{"formula": "Pd4GeSb", "sg": "No. 62", "xc": "r²SCAN", "mass per unit volume [g/cc]": 10.51, "formation energy ΔEcp relative to the most competing phases [meV atom⁻¹]": 13, "energy of cohesion [eV/atom]": 4.28, "electronic density of states at the Fermi level N(EF) [per eV per atom]": 0.31}
{"formula": "Ni2InO4", "sg": "No. 227", "xc": "r²SCAN", "mass per unit volume [g/cc]": 6.43, "formation energy ΔEcp relative to the most competing phases [meV atom⁻¹]": 63, "energy of cohesion [eV/atom]": 4.63, "electronic density of states at the Fermi level N(EF) [per eV per atom]": 0.45}
{"formula": "TiSe5", "sg": "No. 63", "xc": "r²SCAN+rVV10", "mass per unit volume [g/cc]": 5.02, "formation energy ΔEcp relative to the most competing phases [meV atom⁻¹]": 5, "energy of cohesion [eV/atom]": 3.71, "electronic density of states at the Fermi level N(EF) [per eV per atom]": 0.01}
{"formula": "BaNiSi2", "sg": "No. 63", "xc": "r²SCAN", "mass per unit volume [g/cc]": 5.22, "formation energy ΔEcp relative to the most competing phases [meV atom⁻¹]": -25, "energy of cohesion [eV/atom]": 4.57, "electronic density of states at the Fermi level N(EF) [per eV per atom]": 0.35}